* Pb2F2ClBr (P4mm, tetragonal), neutral vacancy on the fluorine sublattice (V_F), 24-atom supercell, referenced to the pure elements: DFT-PBEsol defect formation energy 4.8 eV
* Si2CGe (R3m, rhombohedral), neutral carbon-on-silicon antisite (C_Si) (next to 1 C), 28-atom supercell, referenced to the pure elements: DFT (r2SCAN) defect formation energy 0.0 eV
* epsilon-Ti2N, neutral vacancy on the titanium sublattice (V_Ti), 24-atom supercell, N-rich conditions: DFT (r2SCAN) defect formation energy 1.6 eV
* Pd2Si (P31m, trigonal), neutral palladium-on-silicon antisite (Pd_Si) (site 2 of 2), 27-atom supercell, Pd-rich conditions: r²SCAN+rVV10 (remark: doubtful: it includes the strain energy of another functional's geometry) defect formation energy 2.2 eV